Compound	Symmetry	System	Functional	Calculated energy band gap [eV]
InRuSc	P-62m	-	MS1	0.00
(100) Au7Pd5 surface	C2/m	6.4 Å film	DFT (PBEsol)	0.00
AlRh2Mg2	P4/mbm	-	HSE06 hybrid DFT	0.00
(100) Cd2MgSe3 surface	C2/m	11.8 Å film	HISS+SOC	1.85